Simulation summary

With DFT (LDA), we obtain for In2AlP2Sb (I-4m2) (+1.5% biaxial strain in the (001) plane, other dimensions held) a lowest optical phonon at the zone centre (negative if imaginary) of 46.80 cm⁻¹.

Calculations on Ba$_2$ZrTiO$_6$ (Fm$\bar{3}$m, #225) (+1.5% biaxial strain in the (001) plane) with DFT-PBEsol (remark: doubtful) yield a lowest optical phonon at the zone centre (negative if imaginary) of -44.52 cm⁻¹.

With PET-MAD-S 1.6 (machine-learned potential), we obtain for SiGe$_5$N$_8$ (I$\bar{4}$, #82) a lowest optical phonon at the zone centre (negative if imaginary) of 157.8 cm⁻¹.

With MACE-MPA-0+D3(BJ) (machine-learned potential), we obtain for CuAu-ordered GaAlN2 (P-4m2) (-1% biaxial strain in the (001) plane) a lowest optical phonon at the zone centre (negative if imaginary) of 242.9 cm⁻¹.

With PBE+D3(BJ), we obtain for SSb$_{2}$SeTe (R3m, no. 160) (under biaxial strain of -0.75% in the (0001) plane) a lowest optical phonon at the zone centre (negative if imaginary) of 50.69 cm⁻¹.

Calculations on TiTaRuCo (P4mm, #99) with PET-OMat-S (machine-learned potential) yield a lowest optical phonon at the zone centre (negative if imaginary) of 125.5 cm⁻¹.

Calculations on CaMnSe3 (I4/m) with SevenNet-l3i5 (machine-learned potential) (remark: not the ground state; doubtful: it relaxed to a cell whose proportions differ from the given one's by over 8%) yield a lowest optical phonon at the zone centre (negative if imaginary) of -50.48 cm⁻¹.

Calculations on Ba$_2$HfZrSe$_6$ (P$\bar{3}$m1, #164) with SevenNet-l3i5 (machine-learned potential) yield a lowest optical phonon at the zone centre (negative if imaginary) of -41.53 cm⁻¹.